Computed values

formula; system; functional; remark; d_min(C_molecule–Co_surface) [angstrom]; z(Ru, precursor) − z(top heavy atom, undisturbed layer) [angstrom]; net Bader charge of the adsorbed molecule [e]
Co(0001) (clean surface); "tricarbonyl(trimethylenemethane)ruthenium adsorbed on a full inhibitor layer of acetylacetone (enol) (bound by Hacac → C5H7O2* + ½ H2; 2.7 per nm²), less one molecule per cell,, 1.47 nm² supercell"; r2SCAN+rVV10; the inhibitors move aside, over an unknown barrier; 1.95; -0.9; -1.70